{"formula": "Ag2Au2SnSb", "sg": "P4mm", "xc": "rMS-RPBEl", "calculated band gap [eV]": 0.00}